Computed values

* C interstitial solute at the 22° (10 -9 -1 7)/(5 -11 6 7) asymmetric GB in hcp-Ru, MLFF-screened site, rank 1 out of 101 counting from the most stable, areal solute concentration 0.84 atoms/nm²: r2SCAN + Landauer transport (remark: this method missed its lab check on pure metals' clean boundaries; the solute changed the boundary's structure; may depend on the cell's size; may not be converged) segregation-induced change in GB specific resistance -0.024 fΩ m², specific resistance (resistance × area) 0.638 fΩ m², average reflection probability R for electrons incident from the (10 -9 -1 7) grain 49.8 %, average reflection probability R for electrons incident from the (5 -11 6 7) grain 50.9 %, ballistic Landauer conductance per unit area 0.7892 ×10¹⁵ S/m²
* free pair of neutral sodium and indium atoms, pair energy minus the sum of the isolated-atom energies, lowest state found: scalar-relativistic LDA (remark: not checked against measurements) interaction energy at a separation of 1.8 Å 3.951 eV, interaction energy at a separation of 2 Å 1.716 eV, interaction energy at a separation of 2.2 Å 0.480 eV, interaction energy at a separation of 2.4 Å -0.194 eV, interaction energy at a separation of 2.6 Å -0.684 eV
* PdSi (space group Pnma), off-center O on Si's site: r²SCAN (remark: not checked against measurements) defect formation energy relative to the lowest-energy O site at the Pd-rich limit where a native defect becomes spontaneous 0.00 eV, defect formation energy relative to the lowest-energy O site at the Si-rich limit where a native defect becomes spontaneous 2.68 eV, ΔE_f relative to the most stable O site (midpoint chemical potentials) 1.16 eV
* TlCu4Se3 (space group P4/mmm, tetragonal), r²SCAN geometry: r2SCAN + Boltzmann transport with a constant mean free path (remark: this method missed its lab check; the mean Hall coefficient's sign depends on the scattering that is assumed; so anisotropic that a polycrystal's value can lie far from the mean) low-field ordinary Hall constant at 295 K for a field applied along the a direction (positive if hole-like) 3.32 ×10⁻¹⁰ m³/C, 295 K low-field ordinary Hall coefficient (B along c, electrons negative, holes positive) 8.38 ×10⁻¹⁰ m³/C, ordinary ⟨R_H⟩ (295 K, B → 0, orientation average) 5.01 ×10⁻¹⁰ m³/C
* polar orthorhombic Hf0.5Zr0.5O2 (space group Pca2₁), (011) film, 0% biaxial strain, Hf16Zr16O64 SQS cell, single domain, axis 1 = long axis, axis 3 ∥ P (fluorite reference): r²SCAN (remark: not checked against measurements) elastic stiffness C44 92 GPa, elastic stiffness C55 89 GPa, elastic stiffness C66 129 GPa
* α-gallium nitride, As at the N position, total magnetic moment 1 μB for q = +1 and 0 μB for q = 0: r²SCAN (remark: such energies were too low in their lab check) vertical photoluminescence energy for electron capture at charge +1 1.97 eV, Franck-Condon photoionization energy for hole release from charge +1 0.40 eV
* amorphous 4:1:1 indium-gallium-zinc oxide, O atom (bonded to 3 In and 1 Zn; 3.30 Å from the defect) at an O vacancy holding one H (charge +1; as H on metal; the missing O was bonded to 2 In and 2 Ga; nearest metals Ga at 1.8 Å, Ga at 2.0 Å, In at 2.3 Å, In at 2.4 Å and Ga at 3.4 Å): r²SCAN (remark: not checked against measurements; a learned potential made the glass; without the cell's charged background, about 0.2 eV higher per unit of positive charge; with the core hole its sign may differ) O 1s binding energy shift without final-state effects, relative to the O average in the defect-free film 0.84 eV, initial-state chemical shift of the O 1s XPS binding energy from the same atom's defect-free value 0.17 eV
* amorphous 5:1:6 indium-gallium-zinc oxide, O atom (bonded to 1 Ga and 3 Zn; 3.74 Å from the defect) at interstitial H (charge -1; as a hydroxyl; nearest metals Zn at 2.4 Å, Zn at 2.5 Å, In at 2.5 Å, Zn at 2.5 Å and In at 2.9 Å): r²SCAN (remark: such values missed their lab check; a learned potential made the glass; metals trap two of the electrons, and in HSE06 such forms are almost never as stable as charge +1; includes a lasting rearrangement of the glass) ¹⁷O quadrupole coupling C_Q (eQV_zz/h) -3.03 MHz, asymmetry η_Q of the quadrupole coupling tensor 0.31
* α-cristobalite SiO2(101) with 4.9 Si-CH3 per nm², band of the symmetric C-H stretch of CH3 bonded to Si (8 modes per cell), 1.6 nm² supercell: rev-vdW-DF2 (remark: such values missed their lab check in r2SCAN+rVV10) intensity-weighted average harmonic wavenumber 2947 cm^-1
* the reaction CHCHCHCC* → CHCHCH* + C2* on Si-terminated CoSi2(111) precovered with 16.1 Si per nm², 1.12 nm² cell: harmonic transition-state theory on r2SCAN+rVV10//rev-vdW-DF2 (remark: the same calculation in rev-vdW-DF2 missed its lab check on clean surfaces' barriers; the surface itself rearranges) log10(k_1/s⁻¹), forward step, T = 200 °C -5.0, log10(k_1/s⁻¹), forward step, T = 300 °C -1.7, log10(k_1/s⁻¹), forward step, T = 400 °C 0.5
* uncovered amorphous HfO2 surface, top Hf atom (originally bonded to 5 O) carrying 3 acnac (the surface has 3 H on its O atoms; acnac = 4-iminopent-2-en-2-olate), surface unit cell of 1.19 nm²: r2SCAN+rVV10 (remark: crowded by its periodic images; one patch of a glass that a learned potential made) Bader atomic charge of Hf 2.70 e, total Bader charge on the ligands -2.03 e, outward movement of the Hf atom 2.37 Å, shortest bond length between the Hf atom and the surface 2.03 Å, remaining surface coordination of the Hf atom, ligands excluded 2
* β-Si3N4(0001) with 6.0 NH2 and 6.0 NH per nm², band of the less bonded N-H stretch of hydrogen-bonded NH2 bonded to Mo and Si (one mode per cell) at the reacting site after the step Mo(CO)6 → Mo(CO)5* + CO, 1.5 nm² cell: rev-vdW-DF2 (remark: not checked against measurements; the product may have lower forms) IR intensity per cell with the field normal to the surface 0.0 km/mol
* SiO2 with an underlying Si3N4 layer, N atom (bonded to 3 Si at 1.68 to 1.76 Å; 3.8 Å from the defect's centre; 3.7 Å into the amorphous Si3N4 from the interface) at a Si dangling bond (backed by two N and one O) (charge -1; 0.2 Å into the amorphous Si3N4 from the interface) in a stack: PBEsol ΔSCF on HSE06 geometries (remark: atoms' shifts narrowly missed their lab check; one small model of the interface) ΔBE (N 1s, same atom, with defect minus without) -0.78 eV, initial-state N 1s binding energy shift relative to the same atom in the defect-free structure -0.84 eV, final-state contribution to the N 1s core-level shift relative to the same atom without the defect 0.06 eV
* Au adatom on Al(111), unreacted adsorbed state: RPBE (remark: the same calculation in r2SCAN+rVV10 missed its lab check) single-atom adsorption strength relative to the gas-phase atom (higher = more strongly bound) 2.88 eV
* GaN (wurtzite), Gd content 8.33% of cation sites, (0001) film, ε_xx = ε_yy = 0%, single SQS cell (Ga44Gd4N48): r2SCAN+rVV10 (remark: this method missed its lab check) ε∞ (E ⊥ c) 5.65, ε∞ (E ∥ c) 5.79
* bare Mo(110), C atom (in C2H4; bonded to 2 H and C, and to 2 Mo of the surface) of the adsorbed product of the step Et* → CH2=CH2* + H* (earlier: Et is adsorbed alone), coverage 0.89 per nm²: PBEsol ΔSCF on r2SCAN+rVV10 geometries (remark: not checked against measurements; the product may have lower forms) C 1s binding energy shift with respect to C bound to 3 H and another C in gaseous C2H6 (adsorbate-free surface's work function added) -1.90 eV
* the reaction H2* → 2 H* on Ir(111) precovered with 3.1 acac per nm², 1.61 nm² cell, acac: acetylacetonate: r2SCAN+rVV10//rev-vdW-DF2 (remark: the same calculation in rev-vdW-DF2 missed its lab check on clean surfaces' barriers; an adsorbed state may be short-lived; only a state on top of the layer, and a chemisorbed one may have been missed; it may split as it lands; the layer has a lower arrangement that the search missed; the search may have missed a lower arrangement of the layer; no saddle, as the path falls straight to the products; the top lies below the separated reactants or products) energy barrier of the proposed pathway from the adsorbed reactant -0.28 eV
* Ga-Zn-O in the amorphous phase (Ga:Zn at. ratio 5:1), Ga atom (neighbours O at 1.84, 1.87, 1.91, 1.97 and 2.08 Å; nearest metal Ga at 2.89 Å; 4.48 Å from the defect) at an O vacancy (charge +1; the missing O was bonded to 1 Ga and 2 Zn; nearest metals Ga at 1.9 Å, Zn at 2.3 Å, Zn at 2.5 Å, Ga at 3.3 Å and Ga at 3.5 Å): HSE06 on r2SCAN geometries (remark: a learned potential made the glass; this form is never the stable one in HSE06) integrated s spin density within the atom's PAW sphere 0.002 electrons, p component of the local spin magnetization in the PAW sphere 0.002 electrons, on-site d spin population (PAW sphere) 0.001 electrons
* LiMo6S8 (space group R-3, rhombohedral), r²SCAN geometry: LAK + Boltzmann transport with a constant mean free path (remark: the same calculation in r2SCAN missed its lab check) apparent carrier conc. n_Hall at 295 K (from magnitude of avg. R_H) 5.98 ×10²² cm⁻³, Hall-effect mobility at 295 K per nm of carrier mean free path 0.315 cm2/V·s
* amorphous-phase InGaZnO4, In atom (bonded to 5 O at 2.04 to 2.32 Å), no defects, quench #1: r2SCAN with semicore states (remark: such values missed their lab check, which had only other elements; a learned potential made the glass) ¹¹⁵In quadrupolar coupling constant C_Q 301 MHz
* amorphous 10:1:1 indium-gallium-zinc oxide, O atom (bonded to 2 In and 2 Zn; 3.10 Å from the defect) at interstitial H (charge +1; as a hydroxyl; nearest metals Zn at 2.4 Å, In at 2.6 Å, Ga at 2.6 Å, In at 2.7 Å and In at 2.8 Å): r²SCAN (remark: not checked against measurements; a learned potential made the glass; without the cell's charged background, about 0.2 eV higher per unit of positive charge; with the core hole its sign may differ) O 1s binding energy shift without final-state effects, relative to the O average in the defect-free film -0.44 eV, initial-state chemical shift of the O 1s XPS binding energy from the same atom's defect-free value 0.11 eV
* gas-phase reaction GaMe2(SiMe3) → GaMe2 + SiMe3: a collision-limit estimate on PBE0-D3(BJ) (remark: not checked against measurements) log10 of the upper limit to the high-pressure-limit rate constant (s⁻¹) at 200 °C -12.4, log10 of the upper limit to the high-pressure-limit rate constant (s⁻¹) at 300 °C -7.1, log10 of the upper limit to the high-pressure-limit rate constant (s⁻¹) at 400 °C -3.4
* (111)-oriented TiN with O on every N site of the next growth layer and H attached to one of every three such O atoms, O atom (bonded to H, and to Ti of the surface) of intact adsorbed OH, surface concentration Γ = 1.08 nm⁻²: RPBE ΔSCF on r2SCAN+rVV10 geometries (remark: not checked against measurements; an idealized termination; at best metastable, as a reacted form is lower; a bond of the surface opens) E_B(O 1s) + Φ(adsorbate-free surface) − E_B(O 1s of O bonded to 2 H in gas-phase H2O) -4.31 eV
* adlayer of CHC on the Al-terminated (110) surface of Al3Ta, 1.4 nm² surface supercell: r2SCAN+rVV10//rev-vdW-DF2 (remark: not checked against measurements; the surface itself rearranges; at best metastable in rev-vdW-DF2) mean formation energy per adsorbate at 11.5 per nm², against CH4(g) and H2(g) 4.04 eV
* HfO2:Sm (18.8 cat%) in the monoclinic P21/c phase with compensating V_O on 4.69% of sites, fully relaxed Hf26Sm6O61 supercell, one special quasi-random structure: LDA (remark: not checked against measurements; the polar phase is strongly distorted) relative energy (polar Pca2_1 phase = 0) 9.3 meV per formula unit
* gaseous Co(SiCl3), name: (trichlorosilyl)cobalt: PBE0-D3(BJ)//ωB97X-D3(BJ) (remark: not checked against measurements) vertical IP 8.38 eV, vertical EA 1.40 eV
* bare RuAl(110), surface Al atom (bonded to 6 Ru and 3 Al, and to S of the adsorbate; 0.2 Å below the adsorbate-free surface's top heavy atom) beside intact adsorbed thiophene, coverage 1.00 per nm²: r2SCAN ΔSCF on r2SCAN+rVV10 geometries (remark: its lab check passed, but had no case like this; its calibration, in a metal, may not carry over; at best metastable, as a reacted form is lower) Al 2p3/2 BE (vs. E_F, one-point calibration to experiment) 72.28 eV
* a free-standing (-111) film of 5 cation layers cut from monoclinic (P21/c) Hf0.5Zr0.5O2, Hf and Zr in alternate planes, with 5 H2O taken up on each face per 44 Å² cell: r2SCAN+rVV10 (remark: not checked against measurements; some molecules are loosely bound and turn easily; sensitive to the arrangement of H; the k-mesh can miss a band edge) ionisation energy I measured to the upper of the slab's two vacuum levels 5.94 eV, ionisation potential referenced to the lower of the two faces' vacuum levels 5.85 eV, χ (face with higher E_vac) 1.60 eV, electron affinity E_ea of the termination with the lower vacuum energy 1.51 eV, calculated bandgap (counting any surface states) 4.34 eV
* monoclinic gallium oxide, Te at the O position, O sublattice position coordinated by 3 Ga atoms, mean separation 1.91 Å, total spin magnetization 1 μB (charge state +3), 0 μB (charge state +2): r²SCAN (remark: one charge is never the lowest (negative U); this method missed its lab check) (+3/+2) CTL above the VBM 0.79 eV, (+3/+2) CTL below the CBM 2.24 eV
* titanium-doped ZrO2 in the polar Pca2_1 phase, Ti on 18.8% of cation sites, fully relaxed Zr26Ti6O64 supercell, one special quasi-random structure: r²SCAN mean static dielectric constant at fixed strain 33.2, static dielectric tensor component ε_11 at fixed strain, with 1 along the long axis a 24.2, b-axis static k value at fixed strain 36.8, low-frequency dielectric constant along [001], the polar axis, at constant strain 38.5
* Mg on Si's site in a stack of amorphous SiO2 between Ru(0001) electrodes with 1.1 more O per nm², 2.8 Å from the electrode's outer plane at interface 1, at a site bonded to 4 O, 10.5×10¹³ per cm²: HSE06 (remark: one site in one model; run without spin; a hybrid's energy for a metal is a doubtful reference; not checked against measurements) formation energy at the electrode's Fermi level (against hcp Mg and Si) 0.89 eV
* C2H2 adsorbed on Rh(111) with an I precoverage of 4.0 nm⁻², 1.01 nm² surface supercell: optB88-vdW//rev-vdW-DF2 (remark: the same calculation in rev-vdW-DF2 missed its lab check on clean surfaces) surface binding energy of the adsorbate, E_b (negative if bound) -2.14 eV, ΔΔE_ads vs. clean surface (positive = weaker binding) 0.58 eV